{"formula": "Sr3Pd4Sn7", "sg": "P-1", "case": "Ag substituting for Pd (5-fold site), 1 in 8", "xc": "GGA-PBEsol", "substitution energy [eV]": 1.0}
{"formula": "orthorhombic Co5RuGe2Si", "sg": "Amm2, No. 38", "xc": "r²SCAN", "density of states within about 0.4 eV of the Fermi level [states/eV per atom]": 0.729, "spin polarisation near the Fermi level [%]": -60.87, "largest spin moment on one atom [μB]": 1.593, "energy of mixing from Ru6Ge2Si and Co6Ge2Si in the P-62m structure [meV/atom]": -19.91}
{"formula": "monoclinic VNbO4", "sg": "C2/m, No. 12", "case": "(001)-oriented surface, 6.2 Å film", "xc": "PBEsol+SOC", "theoretical band gap [eV]": 0.0}
{"formula": "monoclinic Mg2Cd2ZnS5", "sg": "Cm, No. 8", "case": "(010)-oriented surface, 4.0 Å film", "xc": "HSE", "surface energy [J/m²]": 0.4}
{"formula": "Mn4ZnN3", "sg": "P63/mmc", "case": "Cd substituting for Zn, 25% Cd", "xc": "r²SCAN", "lattice constant a [Å]": 2.954, "lattice constant c [Å]": 23.00, "mean distance from the doped site to its 12 nearest neighbours [Å]": 2.934, "change in volume per atom [%]": 1.814}
{"formula": "B4PAs2Sb", "sg": "Cm", "case": "(010) surface, 8.5 Å film", "xc": "PBEsol+D3(BJ)", "ionization energy [eV]": 5.2}
{"formula": "zinc-blende InP", "sg": "F-43m", "case": "Ir substituting for In, 1 in 16", "xc": "HSE", "theoretical widest gap near the Fermi level [eV]": 0.281, "theoretical gap between filled and empty levels [eV]": 0.000, "largest spin moment on one atom [μB]": 0.879, "experiment": "undoped InP (F-43m): band gap 1.35 eV (300 K)"}
{"formula": "ScRh6P4", "sg": "P-6", "case": "Ag substituting for Rh (11-fold site), 1 in 18", "xc": "r²SCAN", "density of states within about 0.4 eV of the Fermi level [states/eV per atom]": 0.414}